Relaxed structures from a DFT study of the reaction O-ZnCl* + H2O → O-Zn(OH)* + HCl (co-reactant's ligand exchange; following O-H* + ZnCl2 → O-ZnCl* + HCl; the grafted Zn is bonded to one O and two OH of the surface) on hydroxylated β-Ga2O3(010), with 5.8 terminal OH and 5.8 bridging OH per nm²

They can include metastable forms and reference structures, such as a clean host or a free molecule. Learned potentials proposed many of the starting structures, and made any amorphous part.

A slab (ClGa48H33O89Zn), relaxed in r2SCAN+rVV10 with the first 64 atoms held:
172
Lattice="11.595 0 0 -2.9132 11.8541 0 0 0 27.5" pbc="T T F"
H 0.086 2.013 6
H 5.876 2.017 6.003
H 3.481 5.823 6.08
H 9.279 5.826 6.08
H 0.776 6.104 6.14
H 6.575 6.106 6.142
H 3.143 9.469 6.338
H 8.938 9.467 6.337
O 2.661 6.245 6.365
O 8.458 6.245 6.366
O -0.102 5.953 6.536
O 5.697 5.956 6.537
O 2.764 10.25 6.752
O 8.56 10.249 6.751
O -0.211 1.915 6.909
O 5.583 1.913 6.912
H -0.789 7.461 7.334
H 5.008 7.463 7.335
H 4.661 0.448 7.402
H 10.461 0.448 7.402
H -1.98 11.414 7.382
H 3.818 11.414 7.382
H 4.384 3.201 7.571
H 10.173 3.206 7.567
Ga 0.117 4.928 8.009
Ga 5.914 4.929 8.009
Ga 2.827 6.977 7.999
Ga 8.624 6.977 8
O 1.466 0.061 8.066
O 7.263 0.061 8.067
O -1.32 7.886 8.054
O 4.477 7.888 8.054
O 1.3 11.826 8.139
O 7.098 11.827 8.137
O 1.547 3.789 8.156
O 7.344 3.789 8.156
O 4.306 3.982 8.152
O 10.102 3.982 8.155
O 1.374 8.075 8.207
O 7.172 8.075 8.207
Ga 1.709 9.922 8.244
Ga 7.506 9.922 8.243
Ga 1.116 1.959 8.26
Ga 6.912 1.959 8.261
Ga 2.921 4.041 9.534
Ga 8.717 4.042 9.535
Ga 4.236 1.048 9.645
Ga 10.034 1.049 9.644
O 2.686 2.036 9.598
O 8.483 2.036 9.598
O 0.06 5.902 9.586
O 5.857 5.903 9.587
O 2.857 5.961 9.554
O 8.654 5.961 9.555
Ga -0.029 7.827 9.558
Ga 5.768 7.827 9.558
O 0.17 9.835 9.603
O 5.967 9.835 9.604
Ga -1.381 10.825 9.586
Ga 4.416 10.825 9.586
O 2.834 9.941 9.747
O 8.632 9.941 9.747
O 0.026 1.931 9.768
O 5.823 1.93 9.769
O -1.291 7.879 11.041
O 4.503 7.888 11.041
O 7.337 3.842 11.134
O 1.54 3.851 11.143
O 4.146 3.975 11.053
O 9.943 3.977 11.058
Ga -0.041 4.839 11.075
Ga 5.761 4.835 11.067
Ga 2.9 7.003 11.067
Ga 8.696 7.001 11.073
O 1.33 8.012 11.137
O 7.13 8.014 11.133
O 4.274 0.049 11.19
O 10.074 0.049 11.185
Ga 1.326 1.875 11.223
Ga 7.127 1.87 11.219
Ga 1.548 9.991 11.207
Ga 7.347 9.994 11.211
O -1.398 11.822 11.151
O 4.391 11.814 11.156
Ga 2.985 4.045 12.574
Ga 8.779 4.04 12.586
O 0.042 5.893 12.583
O 5.827 5.896 12.56
O 2.821 5.968 12.592
O 8.613 5.959 12.589
Ga -0.126 7.814 12.566
Ga 5.683 7.814 12.559
O 0.092 9.81 12.644
O 5.895 9.805 12.641
Ga 4.346 1.064 12.732
Ga 10.154 1.058 12.732
O 8.573 2.044 12.655
O 2.77 2.06 12.664
O 2.706 9.937 12.738
O 8.51 9.959 12.739
Ga -1.475 10.823 12.705
Ga 4.322 10.803 12.706
O 0.172 1.922 12.752
O 5.965 1.917 12.752
O 4.259 3.993 14.035
O 10.056 4.005 14.046
O -1.412 7.861 14.018
O 4.401 7.901 14.037
Ga 0.049 4.886 14.109
Ga 5.866 4.867 14.086
Ga 2.818 7.018 14.098
Ga 8.608 6.952 14.131
O 1.235 7.954 14.138
O 7.083 7.982 14.118
Ga 7.228 1.883 14.234
O 1.613 3.904 14.203
O 7.437 3.894 14.15
Ga 1.434 9.958 14.213
Ga 7.253 9.967 14.23
O 4.293 0.036 14.266
O 10.062 0.032 14.257
Ga 1.411 1.894 14.272
O -1.421 11.828 14.262
O 4.367 11.8 14.267
Ga 3.149 4.009 15.54
O 5.895 5.954 15.51
Ga 5.603 7.794 15.489
Ga -0.303 7.852 15.532
O 8.561 2.144 15.639
O 2.814 2.151 15.631
Ga 8.941 4.004 15.583
O 2.835 5.943 15.614
O 0.102 5.962 15.62
O 0.062 9.7 15.594
O 5.853 9.656 15.612
O 0.037 1.943 15.681
O 5.849 2.043 15.672
O 8.659 5.918 15.676
O 2.761 9.801 15.705
Ga 4.259 1.046 15.813
Ga 10.003 1.028 15.823
O 8.542 9.913 15.751
Ga 4.396 10.748 15.795
Ga -1.397 10.798 15.801
H -0.074 2.753 16.221
H -0.364 5.468 16.34
H 3.222 6.361 16.398
H 9.174 6.416 16.373
H 6.36 2.104 16.494
H 2.225 10.105 16.46
H 8.005 10.335 16.467
O 10.351 4.028 16.848
O -1.345 7.547 17.033
O 3.953 4.266 17.215
O 4.433 0.072 17.344
Zn 5.547 5.406 17.308
O 4.915 7.365 17.258
O 7.272 11.821 17.272
O -1.161 11.512 17.437
O 4.446 11.571 17.401
H -1.711 8.329 17.455
H 0.604 11.698 17.624
H 1.023 0.224 17.714
H 6.407 11.693 17.694
H 4.082 3.479 17.803
H 10.044 4.053 17.76
H 3.551 11.679 17.75
H 4.889 8.041 17.942
Cl 7.244 4.241 18.127
H 4.656 1.429 18.507
O 4.662 2.329 18.894
H 5.59 2.573 19.011

A slab (ClGa48H33O89Zn), relaxed in r2SCAN+rVV10 with the first 64 atoms held:
172
Lattice="11.595 0 0 -2.9132 11.8541 0 0 0 27.5" pbc="T T F"
H 0.086 2.013 6
H 5.876 2.017 6.003
H 3.481 5.823 6.08
H 9.279 5.826 6.08
H 0.776 6.104 6.14
H 6.575 6.106 6.142
H 3.143 9.469 6.338
H 8.938 9.467 6.337
O 2.661 6.245 6.366
O 8.458 6.245 6.366
O -0.102 5.953 6.536
O 5.697 5.956 6.538
O 2.764 10.25 6.752
O 8.56 10.249 6.75
O -0.211 1.915 6.909
O 5.583 1.913 6.912
H -0.789 7.461 7.334
H 5.008 7.463 7.335
H 4.661 0.448 7.402
H 10.461 0.448 7.402
H -1.98 11.414 7.382
H 3.818 11.414 7.382
H 4.384 3.201 7.571
H 10.173 3.206 7.567
Ga 0.117 4.928 8.009
Ga 5.914 4.929 8.009
Ga 2.827 6.977 7.999
Ga 8.624 6.977 8
O 1.466 0.061 8.066
O 7.262 0.062 8.067
O -1.32 7.886 8.054
O 4.476 7.888 8.054
O 1.3 11.826 8.138
O 7.098 11.827 8.137
O 1.547 3.789 8.156
O 7.344 3.789 8.156
O 4.306 3.982 8.152
O 10.102 3.982 8.155
O 1.374 8.075 8.206
O 7.172 8.075 8.206
Ga 1.709 9.922 8.244
Ga 7.506 9.922 8.244
Ga 1.116 1.959 8.26
Ga 6.912 1.959 8.261
Ga 2.921 4.041 9.534
Ga 8.717 4.042 9.535
Ga 4.236 1.048 9.644
Ga 10.034 1.049 9.644
O 2.686 2.036 9.598
O 8.483 2.036 9.598
O 0.06 5.902 9.586
O 5.857 5.903 9.587
O 2.857 5.961 9.554
O 8.654 5.961 9.554
Ga -0.03 7.827 9.558
Ga 5.768 7.827 9.558
O 0.17 9.834 9.603
O 5.967 9.835 9.604
Ga -1.381 10.825 9.586
Ga 4.416 10.825 9.586
O 2.834 9.941 9.747
O 8.632 9.941 9.747
O 0.026 1.931 9.768
O 5.823 1.93 9.769
O 4.149 3.969 11.048
O 4.508 7.894 11.046
O 7.338 3.845 11.132
O 1.539 3.852 11.133
O 9.942 3.982 11.061
Ga -0.042 4.843 11.076
Ga 5.761 4.835 11.065
Ga 2.903 7.014 11.057
Ga 8.7 7.001 11.075
O -1.284 7.874 11.054
O 1.331 8.014 11.143
O 7.132 8.014 11.136
O 4.273 0.045 11.184
O 10.074 0.045 11.184
Ga 1.323 1.873 11.219
Ga 7.129 1.869 11.217
Ga 1.549 9.988 11.21
Ga 7.351 9.99 11.215
O -1.401 11.819 11.153
O 4.391 11.81 11.161
Ga 2.972 4.046 12.555
Ga 8.774 4.044 12.588
O 0.059 5.892 12.587
O 5.827 5.898 12.557
O 2.837 5.969 12.573
O 8.619 5.966 12.594
Ga -0.123 7.813 12.593
Ga 5.689 7.815 12.567
O 0.092 9.808 12.642
O 5.901 9.803 12.648
Ga 4.344 1.075 12.713
Ga 10.148 1.056 12.73
O 0.157 1.932 12.738
O 5.963 1.923 12.744
O 8.569 2.043 12.653
O 2.764 2.061 12.653
O 8.517 9.946 12.747
Ga -1.474 10.823 12.708
Ga 4.324 10.801 12.714
O 2.703 9.942 12.751
O 4.239 4.003 14.02
O 7.426 3.894 14.144
O 10.035 4.014 14.058
Ga 0.03 4.884 14.11
Ga 5.857 4.86 14.076
Ga 2.842 7.009 14.078
Ga 8.644 6.955 14.143
O -1.351 7.815 14.074
O 4.414 7.909 14.057
O 7.103 7.973 14.139
O 4.286 0.055 14.246
Ga 7.223 1.881 14.232
O 1.593 3.892 14.176
O 1.275 7.964 14.164
Ga 1.417 9.975 14.215
Ga 7.256 9.963 14.236
O 10.062 0.03 14.256
Ga 1.391 1.903 14.257
O -1.44 11.848 14.253
O 4.356 11.8 14.276
Ga 3.124 4.016 15.505
O 5.814 5.929 15.503
Ga 5.637 7.781 15.509
O 0.022 9.735 15.543
O 5.827 2.073 15.642
O 8.555 2.14 15.626
O 2.793 2.166 15.636
Ga 8.902 4.006 15.592
O 2.862 5.938 15.604
Ga -0.213 7.846 15.627
O 5.853 9.659 15.603
O 0.023 1.964 15.666
O 0.11 5.896 15.665
O 8.626 5.917 15.689
Ga 9.999 1.035 15.818
Ga 4.246 1.072 15.784
O 2.697 9.928 15.818
O 8.535 9.926 15.778
Ga -1.409 10.828 15.801
Ga 4.413 10.756 15.813
H -0.079 2.763 16.219
H 2.184 6.218 16.24
H -0.414 5.392 16.344
H 9.177 6.419 16.367
H 2.196 10.535 16.44
H 6.278 2.298 16.473
H 7.995 10.388 16.472
H 2.009 8.605 16.783
O 10.305 4.03 16.874
O -1.438 7.582 17.023
O 1.424 7.861 17.06
O 3.891 4.243 17.235
H -2.016 8.342 17.153
O 4.476 0.041 17.262
Zn 5.492 5.438 17.317
O 7.308 11.838 17.273
O 5.199 7.427 17.357
O 4.56 11.542 17.43
O -1.164 11.566 17.428
H 0.669 11.728 17.625
H 0.973 0.2 17.727
H 3.982 3.429 17.741
H 6.435 11.699 17.681
H 6.626 0.002 17.768
H 9.975 4.049 17.778
H 1 8.11 17.89
Cl 7.119 4.067 17.995
H 5.375 8.096 18.024
